formula; symmetry; functional; remark; calculated electronic band gap [eV]
K4ScNp3Se8; R-3m; r²SCAN+rVV10; -; 0.63
BaCuTe2; P4/nmm; HSE06; -; 0.00
Ba6Pt2Se; R3; HSE06; -; 0.00
LiPuO2; P21/c; r²SCAN+U; -; 1.38
Ca2ScNi9; R-3m; r2SCAN; -; 0.00
RaGdCuSe3; Cmcm; HSE06; -; 1.86
ordered Au3In1.5Al0.5; P21/m; r2SCAN; -; 0.00
C12H12Ho2N2O16; P-1; HSE06; 4f levels left out; 4.87
Li10N3At; P-6m2; HSE06; -; 2.38
K2YUTe4; P2/m; HSE06; -; 1.31
CuNiPt2O6; Cmmm; HSE06; -; 2.22
SrPuIrO6; P-31c; r2SCAN; -; 0.22